With DFT-r2SCAN, we obtain for tetragonal MgNiAs [P4/nmm] a closest Ni–As contact distance of 2.42 Å and a closest Mg–As contact distance of 2.69 Å.

Calculations on monoclinic FrGaSe2 [C2/c] with r²SCAN+rVV10 yield a closest Ga–Se contact distance of 2.42 Å and a closest Fr–Se contact distance of 3.80 Å.

Calculations on hexagonal YCo3Sn2 [P6/mmm] with DFT-r2SCAN yield a closest Co–Sn contact distance of 2.56 Å and a closest Y–Sn contact distance of 3.17 Å.

With DFT-r2SCAN, we obtain for GdSb5O12 [R-3m] a closest Sb–O contact distance of 1.97 Å and a closest Gd–O contact distance of 2.63 Å.